Simulation summary

IrTe2 [C2/m, #12], (0 1 0) slab, 4.0 Å film by RPBE => DOS near EF (about ±0.2 eV) 0.631 states/eV per atom
LaSi [Cmcm, #63], (1 0 0) slab, 9.2 Å film by DFT (r2SCAN) (remark: doubtful: it includes the strain energy of another functional's geometry) => surface energy 1.32 J/m^2
ZrTiSi2 [Pmc21] by PET-OMat-S (machine-learned potential) => bulk elastic modulus 140 GPa
SnPt2Se6, atomically thin sheet by DFT (PBEsol) => ionization energy 5.43 eV
CoCu2 [I4/mmm, #139] by MEAM (force field) => C44 79.16 GPa, isotropic Poisson ratio (VRH) 0.328, longitudinal wave speed cL in a polycrystal 5.238 km/s, polycrystalline transverse sound velocity 2.651 km/s, Debye temperature derived from elastic moduli 390.0 K
TiVSi4 [Amm2], (010) surface, 6.9 Å film by DFT (PBEsol) => ⟨dNN⟩ 2.446 Å, slab thickness between the outermost nuclei 5.581 Å, smallest interatomic separation 2.384 Å
Ti2CSi [P21/m, #11] by PET-OMAD-S (machine-learned potential) => bulk elastic modulus 167 GPa
SbBr3 [R-3, #148], atomically thin sheet, 4 layers by r²SCAN+D4 => electron affinity χ 3.93 eV